Computed values

## Ti<sub>5</sub>In<sub>2</sub>Sb (space group I4/mmm), (100) surface plane, 4.1 Å film
HSE12s results
calculated electronic band gap: 0.0 eV

## FePt<sub>4</sub>Ni<sub>3</sub> (space group I4/mmm)
PBEsol results
calculated electronic band gap: 0.0 eV

## LaAu<sub>2</sub>ZnAl (space group I-4m2)
MS-PBEl results
calculated electronic band gap: 0.0 eV

## Ti<sub>3</sub>VC<sub>2</sub>N<sub>2</sub> (space group Cm), (010) surface plane, 5.9 Å film
r2SCAN results
calculated electronic band gap: 0.0 eV

## Y<sub>3</sub>NiZn<sub>2</sub>Al<sub>3</sub> (space group P-62m)
HISS results
calculated electronic band gap: 0.0 eV

## LiZrRhPb (space group F-43m), (110) surface plane, 9.2 Å film
HSE06 results
calculated electronic band gap: 0.2 eV

## MgCdSSe (space group P3m1), (11-20) surface, 6.3 Å film
HSE06 results
calculated electronic band gap: 3.3 eV

## W<sub>2</sub>CoPt (space group I4/mmm), (100) surface plane, 3.8 Å film
HSE06 results
calculated electronic band gap: 0.0 eV